According to DFT-PBE, PdNiGe₂(100) (Pmn2₁) (t_film = 7.1 Å) has an electronic density of states near the Fermi level (within about 0.2 eV) of 0.479 states/eV per atom.
At the AM05 level, Ni₂MnGa (I4/mmm) shows an electronic density of states near the Fermi level (within about 0.2 eV) of 0.519 states/eV per atom, an average Fermi velocity of 4.184 10⁵ m/s, a spin polarization around the Fermi energy of -5.92 % and a maximum local spin moment of 3.286 μ_B. Experiment gives Ni2MnGa (Fm-3m) an ordered moment of 2.27 μB (for Mn, 230 K, Mn on Mn site).